Simulation summary

With DFT-r2SCAN, we obtain for an Y6Al2C(111) slab in Fm-3m (11.1 Å thick) a work function of 3.62 eV.

Calculations on the (100) surface of ZrMoSi in Pnma (10.4 Å film) with BLYP yield a work function of 2.21 eV.

With DFT-r2SCAN, we obtain for a (110)-cut slab of Cr4Al (roughly 9 Å in thickness, corresponding to a {310} face of the cubic parent) a work function of 3.91 eV.

With DFT-PBEsol, we obtain for the (110) surface of SrLa4Se5 in I4/mmm (6.0 Å film) a work function of 2.61 eV.